Relaxed structures from a DFT study of a W vacancy near the interface of h-BN on monolayer WSe2

They can include metastable forms and reference structures, such as a clean host or a free molecule. Learned potentials proposed many of the starting structures, and made any amorphous part.

A periodic cell (B84N84Se32W15), relaxed in r2SCAN+rVV10:
215
Lattice="13.1978 0 0 0 11.4296 0 0 0 16.7688" pbc="T T T"
Se 0.953 1.189 1.442
Se 10.904 1.173 1.528
Se 12.597 4.013 1.529
Se 1.085 6.803 1.547
Se 12.665 9.714 1.546
Se 7.643 1.148 1.597
Se 2.737 3.957 1.573
Se 6.065 4.016 1.582
Se 9.309 4.027 1.563
Se 4.388 6.814 1.581
Se 7.666 6.895 1.587
Se 10.963 6.876 1.552
Se 2.747 9.662 1.619
Se 9.308 9.724 1.568
Se 4.28 1.142 1.719
Se 5.963 9.755 1.661
W 12.616 0.258 3.129
W 9.327 0.195 3.235
W 1.028 3.051 3.209
W 4.434 3.051 3.235
W 10.964 3.063 3.209
W 2.729 5.867 3.237
W 9.328 5.928 3.234
W 12.611 5.902 3.212
W 1.122 8.686 3.219
W 10.986 8.784 3.213
W 6.034 0.255 3.342
W 7.696 3.056 3.255
W 6.044 5.901 3.258
W 4.341 8.677 3.285
W 7.674 8.788 3.265
Se 1.188 1.122 4.715
Se 12.686 9.762 4.823
Se 7.746 1.168 4.94
Se 11.007 1.158 4.869
Se 2.719 3.942 4.88
Se 6.058 3.999 4.93
Se 9.347 4.025 4.903
Se 12.605 4.009 4.88
Se 1.065 6.805 4.898
Se 4.374 6.777 4.936
Se 7.689 6.876 4.917
Se 10.986 6.886 4.887
Se 2.716 9.595 4.933
Se 5.995 9.714 4.938
Se 9.354 9.728 4.907
Se 4.474 1.173 4.992
N 10.687 0.477 8.341
B 0.318 1.022 8.314
N 1.732 1.294 8.341
B 11.159 1.838 8.327
N 12.572 2.111 8.307
B 2.203 2.654 8.333
N 3.617 2.926 8.344
N 10.216 2.927 8.332
B 13.043 3.471 8.323
N 1.259 3.743 8.321
B 10.687 4.288 8.336
N 12.1 4.56 8.342
B 1.73 5.104 8.338
N 3.145 5.376 8.34
N 9.744 5.377 8.337
B 10.216 6.737 8.342
B 1.26 7.553 8.342
N 2.674 7.825 8.35
N 9.272 7.826 8.338
B 12.101 8.37 8.33
N 0.317 8.641 8.323
B 9.744 9.187 8.34
N 11.158 9.458 8.319
B 0.789 10.003 8.328
B 11.63 10.819 8.321
N 13.043 11.091 8.311
B 2.674 0.205 8.361
B 9.273 0.206 8.365
N 4.087 0.477 8.381
B 6.916 1.023 8.371
N 8.331 1.295 8.379
B 4.559 1.837 8.36
N 5.974 2.111 8.369
B 8.801 2.655 8.354
B 6.444 3.471 8.367
N 7.858 3.743 8.351
B 4.087 4.287 8.353
N 5.501 4.56 8.375
B 8.329 5.104 8.353
B 5.973 5.921 8.38
B 12.572 5.921 8.353
N 0.788 6.192 8.353
N 7.387 6.192 8.374
B 3.616 6.737 8.357
N 5.031 7.009 8.377
N 11.63 7.009 8.352
B 7.858 7.553 8.357
B 5.501 8.37 8.364
N 6.916 8.642 8.356
B 3.144 9.187 8.35
N 4.559 9.458 8.357
B 7.387 10.003 8.36
N 2.201 10.275 8.361
N 8.801 10.275 8.364
B 5.029 10.819 8.365
N 6.444 11.092 8.36
N 2.669 0.211 11.621
N 9.268 0.211 11.621
B 4.082 0.483 11.63
B 10.682 0.483 11.611
N 0.312 1.028 11.603
N 6.911 1.028 11.636
B 1.726 1.3 11.613
B 8.325 1.3 11.627
N 4.554 1.844 11.634
N 11.153 1.844 11.606
B 5.968 2.116 11.636
B 12.567 2.116 11.603
N 2.197 2.66 11.614
N 8.796 2.66 11.624
B 3.611 2.932 11.626
B 10.21 2.932 11.613
N 6.44 3.477 11.636
N 13.039 3.477 11.603
B 1.255 3.749 11.609
B 7.854 3.749 11.63
N 4.083 4.293 11.629
N 10.682 4.293 11.611
B 5.497 4.565 11.634
B 12.096 4.565 11.606
N 1.726 5.11 11.614
N 8.325 5.11 11.627
B 3.14 5.382 11.624
B 9.739 5.382 11.618
N 5.968 5.926 11.635
N 12.567 5.926 11.607
B 0.783 6.198 11.611
B 7.382 6.198 11.632
N 3.611 6.742 11.628
N 10.21 6.742 11.616
B 5.025 7.015 11.634
B 11.624 7.015 11.61
N 1.255 7.559 11.614
N 7.854 7.559 11.63
B 2.669 7.831 11.623
B 9.268 7.831 11.622
N 5.497 8.375 11.636
N 12.096 8.375 11.609
B 0.312 8.648 11.611
B 6.911 8.647 11.634
N 3.14 9.192 11.627
N 9.739 9.191 11.619
B 4.554 9.464 11.634
B 11.153 9.464 11.611
N 0.783 10.008 11.611
N 7.382 10.008 11.634
B 2.197 10.28 11.619
B 8.796 10.28 11.625
N 5.026 10.824 11.637
N 11.624 10.824 11.607
B 6.439 11.097 11.636
B 13.039 11.097 11.606
B 2.669 0.209 14.881
B 9.269 0.209 14.876
N 4.083 0.48 14.904
N 10.682 0.48 14.863
B 0.314 1.026 14.872
B 6.912 1.026 14.918
N 1.728 1.298 14.855
N 8.327 1.298 14.891
B 4.554 1.84 14.92
B 11.155 1.841 14.87
N 5.969 2.114 14.93
N 12.567 2.114 14.865
B 2.198 2.657 14.886
B 8.798 2.658 14.898
N 3.612 2.93 14.911
N 10.211 2.93 14.887
B 6.44 3.475 14.915
B 13.039 3.474 14.868
N 1.255 3.746 14.887
N 7.854 3.747 14.913
B 4.083 4.29 14.908
B 10.683 4.291 14.879
N 5.497 4.564 14.901
N 12.096 4.564 14.856
B 1.726 5.107 14.888
B 8.325 5.108 14.901
N 3.14 5.38 14.909
N 9.74 5.38 14.895
B 5.968 5.924 14.895
B 12.568 5.924 14.856
N 0.784 6.195 14.866
N 7.383 6.195 14.894
B 3.612 6.741 14.905
B 10.212 6.741 14.886
N 5.027 7.013 14.899
N 11.626 7.013 14.862
B 1.256 7.556 14.887
B 7.854 7.556 14.908
N 2.669 7.828 14.908
N 9.268 7.829 14.905
B 5.497 8.374 14.92
B 12.097 8.373 14.88
N 0.313 8.645 14.889
N 6.912 8.645 14.926
B 3.14 9.19 14.914
B 9.739 9.19 14.893
N 4.554 9.461 14.929
N 11.154 9.462 14.891
B 0.785 10.007 14.886
B 7.383 10.007 14.916
N 2.198 10.279 14.884
N 8.796 10.279 14.886
B 5.025 10.822 14.926
B 11.626 10.823 14.878
N 6.441 11.095 14.931
N 13.039 11.095 14.881

A periodic cell (B84N84Se32W15), relaxed in r2SCAN+rVV10:
215
Lattice="13.1978 0 0 0 11.4296 0 0 0 16.7688" pbc="T T T"
Se 0.948 1.223 1.394
Se 10.953 1.161 1.529
Se 2.773 3.959 1.545
Se 12.604 4.038 1.519
Se 7.688 1.146 1.585
Se 6.103 4.028 1.562
Se 9.341 4.027 1.557
Se 1.104 6.811 1.557
Se 4.396 6.856 1.591
Se 7.695 6.899 1.584
Se 10.991 6.875 1.559
Se 9.331 9.716 1.574
Se 12.675 9.714 1.558
Se 4.375 1.142 1.678
Se 2.72 9.783 1.724
Se 5.975 9.752 1.68
W 1.047 3.014 3.13
W 9.357 0.194 3.232
W 12.627 0.23 3.172
W 4.485 3.042 3.213
W 7.726 3.058 3.243
W 10.994 3.06 3.202
W 2.751 5.861 3.231
W 6.07 5.907 3.246
W 9.353 5.925 3.235
W 12.636 5.903 3.224
W 1.126 8.693 3.225
W 11.006 8.773 3.226
W 6.085 0.255 3.33
W 4.356 8.69 3.343
W 7.694 8.783 3.272
Se 1.218 1.04 4.672
Se 2.738 3.899 4.832
Se 7.779 1.175 4.936
Se 11.017 1.16 4.872
Se 6.089 4.004 4.915
Se 9.376 4.019 4.897
Se 12.661 3.975 4.862
Se 4.398 6.749 4.938
Se 1.101 6.804 4.908
Se 7.71 6.869 4.916
Se 11.006 6.871 4.899
Se 9.373 9.726 4.911
Se 12.692 9.741 4.853
Se 4.507 1.189 4.966
Se 2.762 9.568 4.993
Se 6.033 9.722 4.957
N 10.679 0.475 8.34
B 0.311 1.02 8.309
N 1.724 1.293 8.332
B 11.151 1.836 8.322
N 12.565 2.109 8.3
B 2.195 2.652 8.322
N 3.609 2.925 8.333
N 10.208 2.925 8.327
B 13.036 3.469 8.313
N 1.252 3.741 8.311
N 7.851 3.742 8.346
B 4.08 4.285 8.344
B 10.679 4.286 8.33
N 12.092 4.559 8.334
B 1.723 5.102 8.333
B 8.322 5.102 8.35
N 3.137 5.375 8.335
N 9.736 5.375 8.334
B 10.208 6.736 8.344
N 9.265 7.824 8.342
B 12.094 8.368 8.337
N 0.31 8.64 8.332
B 9.736 9.185 8.345
N 11.15 9.456 8.325
B 0.782 10.001 8.334
B 11.623 10.817 8.324
N 13.036 11.089 8.312
B 2.666 0.204 8.358
B 9.265 0.204 8.366
N 4.08 0.475 8.375
B 6.908 1.021 8.369
N 8.323 1.293 8.377
B 4.552 1.835 8.351
N 5.966 2.109 8.363
B 8.794 2.653 8.351
B 6.436 3.469 8.36
N 5.494 4.559 8.367
B 5.965 5.919 8.378
B 12.565 5.919 8.351
N 0.78 6.19 8.354
N 7.379 6.19 8.373
B 3.609 6.736 8.361
N 5.024 7.008 8.382
N 11.623 7.008 8.357
B 1.253 7.551 8.35
B 7.851 7.551 8.36
N 2.666 7.823 8.36
B 5.494 8.368 8.37
N 6.909 8.64 8.362
B 3.136 9.185 8.359
N 4.551 9.456 8.363
B 7.379 10.001 8.365
N 2.194 10.274 8.367
N 8.793 10.274 8.368
B 5.022 10.818 8.366
N 6.437 11.09 8.363
N 2.661 0.211 11.619
N 9.259 0.211 11.619
B 4.075 0.484 11.628
B 10.674 0.484 11.608
N 0.304 1.028 11.598
N 6.903 1.028 11.632
B 1.718 1.3 11.608
B 8.317 1.3 11.624
N 4.546 1.844 11.628
N 11.145 1.844 11.601
B 5.96 2.116 11.63
B 12.559 2.116 11.598
N 2.189 2.661 11.607
N 8.788 2.661 11.619
B 3.603 2.933 11.62
B 10.202 2.933 11.608
N 6.431 3.477 11.63
N 13.03 3.477 11.597
B 1.247 3.749 11.604
B 7.845 3.749 11.625
N 4.075 4.293 11.624
N 10.674 4.293 11.606
B 5.489 4.566 11.63
B 12.088 4.566 11.602
N 1.718 5.11 11.611
N 8.317 5.11 11.624
B 3.132 5.382 11.622
B 9.731 5.382 11.615
N 5.96 5.926 11.634
N 12.559 5.926 11.606
B 0.775 6.199 11.611
B 7.374 6.198 11.631
N 3.603 6.743 11.631
N 10.202 6.743 11.616
B 5.017 7.015 11.636
B 11.617 7.015 11.611
N 1.247 7.559 11.618
N 7.846 7.559 11.632
B 2.661 7.832 11.627
B 9.26 7.831 11.624
N 5.489 8.376 11.64
N 12.088 8.376 11.612
B 0.304 8.648 11.614
B 6.903 8.648 11.637
N 3.132 9.192 11.632
N 9.731 9.192 11.621
B 4.546 9.464 11.637
B 11.145 9.464 11.613
N 0.775 10.008 11.613
N 7.374 10.008 11.636
B 2.189 10.281 11.621
B 8.788 10.281 11.626
N 5.017 10.825 11.637
N 11.616 10.825 11.607
B 6.431 11.097 11.636
B 13.031 11.097 11.605
N 1.719 1.3 14.844
N 12.087 4.566 14.848
B 2.66 0.212 14.878
B 9.26 0.212 14.874
N 4.074 0.483 14.897
N 10.673 0.483 14.859
B 0.305 1.029 14.864
B 6.903 1.028 14.912
N 8.318 1.3 14.884
B 4.545 1.843 14.908
B 11.146 1.844 14.861
N 5.96 2.116 14.919
N 12.558 2.117 14.851
B 2.189 2.659 14.873
B 8.789 2.66 14.889
N 3.603 2.932 14.897
N 10.203 2.933 14.878
B 6.431 3.477 14.906
B 13.03 3.476 14.858
N 1.246 3.749 14.878
N 7.845 3.749 14.906
B 4.074 4.292 14.9
B 10.674 4.294 14.871
N 5.488 4.566 14.895
B 1.717 5.109 14.886
B 8.316 5.11 14.897
N 3.131 5.382 14.907
N 9.731 5.383 14.891
B 5.959 5.926 14.894
B 12.559 5.926 14.855
N 0.775 6.197 14.87
N 7.374 6.198 14.894
B 3.603 6.743 14.911
B 10.203 6.743 14.886
N 5.018 7.015 14.903
N 11.617 7.015 14.863
B 1.246 7.559 14.896
B 7.845 7.559 14.911
N 2.66 7.831 14.923
N 9.26 7.831 14.907
B 5.488 8.376 14.926
B 12.088 8.375 14.884
N 0.304 8.647 14.896
N 6.903 8.647 14.932
B 3.131 9.193 14.925
B 9.73 9.193 14.897
N 4.545 9.464 14.938
N 11.145 9.464 14.895
B 0.776 10.009 14.892
B 7.374 10.009 14.92
N 2.189 10.281 14.894
N 8.787 10.281 14.89
B 5.016 10.825 14.927
B 11.617 10.825 14.878
N 6.431 11.097 14.932
N 13.03 11.097 14.88

A periodic cell (B84N84Se32W15), relaxed in r2SCAN+rVV10:
215
Lattice="13.1978 0 0 0 11.4296 0 0 0 16.7688" pbc="T T T"
Se 0.991 1.156 1.585
Se 4.371 1.161 1.576
Se 7.653 1.157 1.567
Se 10.904 1.165 1.569
Se 2.681 3.936 1.595
Se 6.015 4.011 1.569
Se 9.282 4.024 1.57
Se 12.553 4.015 1.567
Se 1.029 6.81 1.569
Se 4.331 6.801 1.566
Se 7.632 6.883 1.571
Se 10.926 6.878 1.57
Se 2.685 9.65 1.578
Se 5.94 9.731 1.595
Se 9.284 9.724 1.57
Se 12.618 9.734 1.598
W 5.994 0.245 3.237
W 9.281 0.196 3.24
W 12.557 0.247 3.241
W 0.97 3.026 3.241
W 4.396 3.025 3.24
W 7.65 3.057 3.239
W 10.917 3.064 3.241
W 2.681 5.863 3.239
W 6 5.906 3.239
W 9.28 5.927 3.24
W 12.559 5.906 3.24
W 1.075 8.704 3.239
W 4.294 8.696 3.237
W 7.626 8.783 3.238
W 10.938 8.778 3.24
Se 0.987 1.158 4.901
Se 4.369 1.161 4.9
Se 7.651 1.156 4.91
Se 10.903 1.165 4.912
Se 2.682 3.937 4.885
Se 6.015 4.013 4.909
Se 9.281 4.025 4.91
Se 12.553 4.016 4.914
Se 1.03 6.811 4.91
Se 4.331 6.803 4.911
Se 7.631 6.884 4.906
Se 10.925 6.878 4.91
Se 2.686 9.654 4.895
Se 5.939 9.732 4.88
Se 9.283 9.723 4.908
Se 12.618 9.733 4.882
B 0.328 1.015 8.345
B 6.925 1.015 8.349
B 4.568 1.829 8.344
N 5.983 2.103 8.344
N 12.581 2.103 8.346
B 2.212 2.645 8.347
N 3.626 2.918 8.339
N 10.225 2.919 8.345
B 6.453 3.463 8.35
N 1.268 3.735 8.341
N 7.868 3.735 8.343
B 4.097 4.279 8.345
B 1.74 5.095 8.348
N 3.154 5.368 8.337
N 9.753 5.369 8.345
B 3.626 6.729 8.346
B 1.269 7.545 8.349
B 7.868 7.545 8.348
N 2.683 7.817 8.341
N 9.282 7.818 8.341
B 5.51 8.362 8.343
B 12.111 8.362 8.348
N 0.327 8.633 8.339
N 6.926 8.634 8.336
B 3.153 9.179 8.342
B 9.753 9.179 8.348
N 4.568 9.45 8.337
N 11.167 9.45 8.339
B 0.799 9.995 8.346
B 7.396 9.995 8.345
B 5.038 10.811 8.345
B 11.64 10.811 8.347
N 6.454 11.084 8.338
N 13.053 11.083 8.34
B 2.683 0.198 8.367
B 9.282 0.198 8.368
N 4.097 0.469 8.367
N 10.696 0.469 8.364
N 1.741 1.286 8.368
N 8.34 1.287 8.365
B 11.168 1.83 8.353
B 8.811 2.647 8.351
B 13.052 3.463 8.352
B 10.696 4.28 8.353
N 5.51 4.552 8.361
N 12.109 4.552 8.369
B 8.339 5.096 8.351
B 5.982 5.912 8.364
B 12.582 5.912 8.372
N 0.797 6.184 8.366
N 7.396 6.184 8.364
B 10.225 6.729 8.352
N 5.04 7.001 8.359
N 11.639 7.001 8.368
N 2.211 10.267 8.365
N 8.81 10.267 8.364
N 2.681 0.202 11.623
N 9.28 0.202 11.624
B 4.095 0.474 11.623
B 10.694 0.474 11.625
N 0.324 1.018 11.625
N 6.923 1.018 11.623
B 1.738 1.29 11.624
B 8.337 1.29 11.624
N 4.566 1.835 11.623
N 11.165 1.835 11.625
B 5.98 2.107 11.623
B 12.58 2.106 11.625
N 2.21 2.651 11.624
N 8.809 2.651 11.624
B 3.624 2.923 11.623
B 10.223 2.923 11.625
N 6.452 3.467 11.623
N 13.051 3.467 11.625
B 1.267 3.739 11.625
B 7.866 3.739 11.624
N 4.095 4.284 11.623
N 10.694 4.284 11.625
B 5.509 4.556 11.623
B 12.108 4.556 11.625
N 1.738 5.1 11.624
N 8.337 5.1 11.624
B 3.152 5.372 11.623
B 9.751 5.372 11.625
N 5.981 5.916 11.623
N 12.579 5.917 11.625
B 0.796 6.189 11.624
B 7.394 6.189 11.623
N 3.624 6.733 11.623
N 10.223 6.733 11.624
B 5.038 7.005 11.622
B 11.637 7.005 11.625
N 1.267 7.549 11.624
N 7.866 7.549 11.623
B 2.681 7.822 11.623
B 9.28 7.821 11.624
N 5.509 8.366 11.622
N 12.108 8.366 11.624
B 0.325 8.638 11.624
B 6.923 8.638 11.623
N 3.152 9.182 11.623
N 9.751 9.182 11.624
B 4.566 9.454 11.622
B 11.165 9.454 11.624
N 0.795 9.998 11.624
N 7.394 9.998 11.623
B 2.21 10.271 11.623
B 8.808 10.271 11.624
N 5.038 10.815 11.622
N 11.637 10.815 11.625
B 6.451 11.087 11.623
B 13.051 11.087 11.625
B 2.684 0.198 14.879
B 9.283 0.198 14.88
N 4.097 0.469 14.878
N 10.697 0.469 14.886
B 0.329 1.015 14.905
B 6.926 1.015 14.897
N 1.742 1.286 14.881
N 8.341 1.287 14.883
B 4.569 1.829 14.901
B 11.169 1.83 14.898
N 5.983 2.103 14.902
N 12.582 2.103 14.905
B 2.212 2.645 14.901
B 8.811 2.647 14.898
N 3.627 2.918 14.907
N 10.226 2.919 14.906
B 6.453 3.463 14.897
B 13.053 3.463 14.899
N 1.269 3.735 14.909
N 7.868 3.735 14.905
B 4.097 4.279 14.902
B 10.697 4.28 14.898
N 5.511 4.552 14.886
N 12.11 4.552 14.883
B 1.74 5.095 14.9
B 8.339 5.096 14.898
N 3.155 5.368 14.91
N 9.754 5.369 14.905
B 5.983 5.913 14.881
B 12.582 5.912 14.878
N 0.798 6.184 14.882
N 7.397 6.184 14.883
B 3.626 6.729 14.899
B 10.226 6.73 14.897
N 5.041 7.001 14.886
N 11.64 7.001 14.882
B 1.27 7.545 14.898
B 7.868 7.545 14.899
N 2.683 7.817 14.903
N 9.282 7.818 14.907
B 5.511 8.362 14.901
B 12.111 8.362 14.901
N 0.327 8.634 14.908
N 6.926 8.634 14.909
B 3.154 9.179 14.902
B 9.754 9.179 14.9
N 4.569 9.45 14.906
N 11.168 9.45 14.911
B 0.799 9.995 14.902
B 7.397 9.995 14.9
N 2.212 10.267 14.881
N 8.811 10.267 14.883
B 5.039 10.811 14.899
B 11.64 10.811 14.903
N 6.455 11.084 14.907
N 13.053 11.084 14.91

A periodic cell (B84N84Se32W15, charge +1, net moment 1 μB), relaxed in r2SCAN+rVV10:
215
Lattice="13.1978 0 0 0 11.4296 0 0 0 16.7688" pbc="T T T"
Se 0.918 1.181 1.501
Se 10.857 1.203 1.522
Se 12.546 4.04 1.527
Se 1.029 6.84 1.536
Se 7.608 1.187 1.585
Se 2.683 3.99 1.571
Se 6.022 4.069 1.573
Se 9.264 4.057 1.561
Se 4.318 6.864 1.566
Se 7.613 6.927 1.584
Se 10.909 6.9 1.554
Se 12.587 9.743 1.553
Se 5.918 9.791 1.645
Se 9.252 9.752 1.565
Se 4.29 1.196 1.68
Se 2.666 9.772 1.679
W 9.282 0.224 3.233
W 12.517 0.271 3.165
W 0.972 3.078 3.206
W 4.4 3.09 3.222
W 7.645 3.094 3.25
W 10.917 3.089 3.213
W 2.67 5.911 3.234
W 12.564 5.934 3.215
W 9.273 5.956 3.234
W 1.026 8.702 3.225
W 10.92 8.806 3.219
W 6.006 0.29 3.33
W 5.978 5.954 3.254
W 4.302 8.718 3.273
W 7.616 8.822 3.261
Se 1.108 1.125 4.723
Se 12.601 9.773 4.849
Se 7.7 1.205 4.939
Se 10.933 1.196 4.892
Se 2.672 3.968 4.869
Se 6.007 4.045 4.925
Se 12.557 4.033 4.888
Se 9.294 4.054 4.904
Se 1.015 6.837 4.914
Se 4.304 6.832 4.941
Se 7.631 6.91 4.915
Se 10.928 6.905 4.892
Se 2.642 9.692 4.873
Se 5.943 9.752 4.936
Se 9.289 9.756 4.91
Se 4.436 1.21 4.97
B 2.688 0.196 8.348
N 10.701 0.467 8.338
B 0.333 1.012 8.31
N 1.746 1.284 8.326
B 11.173 1.828 8.326
N 12.586 2.101 8.302
B 2.217 2.644 8.325
B 8.816 2.645 8.349
N 3.631 2.917 8.332
N 10.23 2.917 8.325
B 13.058 3.461 8.322
N 1.274 3.733 8.314
N 7.873 3.733 8.343
B 4.102 4.277 8.346
B 10.701 4.278 8.335
N 12.114 4.55 8.34
B 1.745 5.094 8.334
B 8.344 5.094 8.35
N 3.159 5.366 8.329
N 9.758 5.367 8.332
N 0.802 6.182 8.345
B 3.631 6.727 8.347
B 10.23 6.727 8.341
N 11.645 6.999 8.347
B 1.274 7.543 8.335
N 2.688 7.815 8.33
N 9.287 7.816 8.333
B 12.115 8.36 8.328
N 0.332 8.632 8.314
N 6.931 8.632 8.344
B 3.159 9.177 8.341
B 9.758 9.177 8.341
N 4.573 9.448 8.342
N 11.172 9.448 8.317
B 0.803 9.993 8.321
N 2.216 10.265 8.343
B 11.644 10.809 8.322
N 6.459 11.082 8.349
N 13.058 11.081 8.304
B 9.287 0.196 8.364
N 4.102 0.467 8.364
B 6.931 1.013 8.363
N 8.345 1.284 8.369
B 4.574 1.827 8.35
N 5.988 2.101 8.355
B 6.458 3.461 8.36
N 5.516 4.55 8.366
B 5.988 5.91 8.372
B 12.586 5.911 8.351
N 7.402 6.182 8.365
N 5.046 6.999 8.363
B 7.873 7.543 8.352
B 5.516 8.36 8.354
B 7.402 9.993 8.356
N 8.815 10.265 8.362
B 5.044 10.809 8.355
N 2.684 0.202 11.622
N 9.283 0.202 11.621
B 4.098 0.474 11.63
B 10.697 0.474 11.613
N 0.328 1.018 11.608
N 6.927 1.018 11.633
B 1.742 1.29 11.615
B 8.341 1.29 11.626
N 4.57 1.834 11.631
N 11.169 1.834 11.609
B 5.984 2.106 11.632
B 12.583 2.106 11.607
N 2.213 2.651 11.616
N 8.812 2.651 11.622
B 3.627 2.923 11.625
B 10.226 2.923 11.614
N 6.455 3.467 11.632
N 13.054 3.467 11.606
B 1.27 3.739 11.611
B 7.869 3.739 11.627
N 4.098 4.284 11.627
N 10.697 4.284 11.612
B 5.513 4.556 11.631
B 12.111 4.556 11.608
N 1.742 5.1 11.615
N 8.341 5.1 11.625
B 3.156 5.372 11.623
B 9.755 5.372 11.617
N 5.984 5.916 11.632
N 12.583 5.916 11.609
B 0.799 6.189 11.613
B 7.398 6.189 11.629
N 3.627 6.733 11.627
N 10.226 6.733 11.616
B 5.041 7.005 11.631
B 11.64 7.005 11.612
N 1.27 7.549 11.616
N 7.869 7.549 11.628
B 2.684 7.821 11.623
B 9.283 7.821 11.621
N 5.513 8.366 11.634
N 12.111 8.366 11.611
B 0.328 8.638 11.613
B 6.926 8.638 11.632
N 3.156 9.182 11.627
N 9.755 9.182 11.619
B 4.57 9.454 11.632
B 11.169 9.454 11.613
N 0.799 9.998 11.614
N 7.398 9.998 11.632
B 2.213 10.271 11.621
B 8.812 10.271 11.624
N 5.041 10.815 11.634
N 11.64 10.815 11.61
B 6.455 11.087 11.634
B 13.054 11.087 11.61
B 2.686 0.2 14.898
B 9.284 0.199 14.878
N 4.099 0.471 14.914
N 10.698 0.471 14.874
B 0.33 1.016 14.889
B 6.928 1.016 14.916
N 1.744 1.288 14.884
N 8.343 1.288 14.895
B 4.571 1.831 14.922
B 11.17 1.832 14.88
N 5.985 2.105 14.93
N 12.584 2.105 14.886
B 2.214 2.648 14.899
B 8.813 2.649 14.899
N 3.628 2.921 14.92
N 10.227 2.921 14.896
B 6.456 3.465 14.911
B 13.055 3.465 14.877
N 1.271 3.737 14.899
N 7.87 3.737 14.914
B 4.099 4.281 14.909
B 10.699 4.282 14.882
N 5.513 4.554 14.9
N 12.112 4.554 14.864
B 1.742 5.097 14.894
B 8.342 5.098 14.9
N 3.157 5.37 14.916
N 9.756 5.371 14.899
B 5.985 5.914 14.894
B 12.584 5.914 14.862
N 0.8 6.186 14.877
N 7.399 6.186 14.896
B 3.628 6.731 14.911
B 10.228 6.731 14.888
N 5.043 7.003 14.907
N 11.642 7.003 14.872
B 1.271 7.547 14.898
B 7.87 7.547 14.908
N 2.685 7.819 14.925
N 9.284 7.819 14.908
B 5.513 8.364 14.923
B 12.113 8.363 14.889
N 0.329 8.635 14.906
N 6.928 8.636 14.931
B 3.156 9.181 14.924
B 9.755 9.18 14.894
N 4.571 9.452 14.939
N 11.169 9.452 14.901
B 0.801 9.997 14.902
B 7.399 9.997 14.915
N 2.214 10.269 14.907
N 8.812 10.269 14.888
B 5.042 10.813 14.929
B 11.642 10.813 14.887
N 6.457 11.085 14.933
N 13.055 11.085 14.9
